| Crystal | Symmetry | System | experimental value | Theory | Remark | Formation energy from the elements [eV per atom] |
|---|---|---|---|---|---|---|
| Li3AsO4 | Pmn21 | - | formation enthalpy -1702.4 kJ/mol (298 K) | MACE-MPA-0+D3(BJ) (machine-learned potential) | - | -2.12 |
| ZrO2 | Pca21 | - | ZrO2 (baddeleyite, P21/c): formation enthalpy -1100.6 kJ/mol, or -3.8023 eV/atom | PBE | doubtful: it includes the strain energy of another functional's geometry | -3.41 |
| Nb2Cd3Sb4 | P-43m | - | - | PBEsol | - | 0.29 |
| Nb3AlCN3 | Pmm2 | - | - | MACE-MPA-0 (machine-learned potential) | - | -0.76 |
| wurtzite gallium(III) antimonide | - | - | GaSb (F-43m): formation enthalpy -41.8 kJ/mol (298 K) | PBEsol | - | -0.11 |
| NiMoP2 | P6_3/mmc | - | - | PBE | - | -0.60 |
| Zr2Si3Ge5 | I-4m2 | - | - | PBE | doubtful: it includes the strain energy of another functional's geometry | 0.29 |
| Hf2SnGeO8 | Immm | - | - | r2SCAN | doubtful: it includes the strain energy of another functional's geometry | -2.85 |
| LiPO2H2 | C2/m | - | - | LDA | doubtful: it includes the strain energy of another functional's geometry | -1.57 |
| NaBiSSe | R3m | - | - | r²SCAN+D4 | doubtful: it includes the strain energy of another functional's geometry | -0.90 |
| PdTa2TeS2Se3 | - | sheet | - | r2SCAN | doubtful: it includes the strain energy of another functional's geometry | -0.77 |
| Sn2SiGeO8 | P1 | - | - | SevenNet-l3i5 (machine-learned potential) | - | -1.73 |
| Ta3S5Te | Cm | - | - | optB88-vdW | doubtful: it includes the strain energy of another functional's geometry | -1.13 |
| In2SeS | R3m | - | - | PBE+D3(BJ) | - | -0.53 |
| K2HCl | R-3m | - | - | PBE | - | -1.09 |
| BiSbSe2Te | R3m | sheet, 1-layer slab | - | r²SCAN+D3(BJ) | - | -0.21 |
| Zr2Hf4C5N | C2 | - | - | MACE-MPA-0 (machine-learned potential) | - | -1.15 |
| In3GaSe4 | Pm | - | - | MACE-MPA-0+D3(BJ) (machine-learned potential) | - | -0.52 |
| Ta2BP | R-3m | - | - | PBE | doubtful: it includes the strain energy of another functional's geometry | -0.65 |
| LuGa3O6 | Cm | - | - | PBE | - | -2.28 |
| YSc5N6 | C2/m | - | - | LDA | doubtful: it includes the strain energy of another functional's geometry | -2.31 |
| Sc4Al3GaO12 | R3 | - | - | PBEsol | - | -3.17 |
| yttrium monoaluminate | R-3c | - | YAlO3 (perovskite, Pnma): formation enthalpy -1813.4 kJ/mol (298 K) | WC | doubtful: it includes the strain energy of another functional's geometry | -3.40 |
| InGaAs2 | P3m1 | - | - | PBE+D3(BJ) | doubtful: it includes the strain energy of another functional's geometry | -0.21 |